We ran GGA-PBEsol on orthorhombic Ba₂Ac₂O₄IBr (#38) and found that its mean electronic relative permittivity is 4.232 and its long-wavelength refractive index (mean over directions) is 2.057.

When monoclinic Sr₂V₂O₇ (#12) is calculated with r²SCAN, the mean electronic relative permittivity is 3.279 and the long-wavelength refractive index (mean over directions) is 1.811.

We ran GGA-PBEsol on rhombohedral Cd₄PbS₄Se (#160) (remark: doubtful) and found that its mean electronic relative permittivity is 7.019 and its long-wavelength refractive index (mean over directions) is 2.649.

When monoclinic Cs₆B₂SO₅ (#6) is calculated with r²SCAN, the mean electronic relative permittivity is 2.403 and the long-wavelength refractive index (mean over directions) is 1.550.

When tetragonal SrO₂ (#139) is calculated with r²SCAN, the mean electronic relative permittivity is 3.102, the long-wavelength refractive index (mean over directions) is 1.761 and the birefringence (extraordinary less ordinary index) is 0.082.

We ran r²SCAN+D3(BJ)-ATM on rhombohedral SrCaBi₂O₆ (#146) (-2.25% biaxial strain in the (10-10) plane, other dimensions held) and found that its mean electronic relative permittivity is 4.603 and its long-wavelength refractive index (mean over directions) is 2.146.

When monoclinic Li₂LaBiS₄ (#10) is calculated with r²SCAN, the mean electronic relative permittivity is 6.764 and the long-wavelength refractive index (mean over directions) is 2.601.

When cubic CaY₂O₄ (#227) is calculated with AM05, the mean electronic relative permittivity is 3.725, the long-wavelength refractive index (mean over directions) is 1.930 and the birefringence (extraordinary less ordinary index) is 0.000.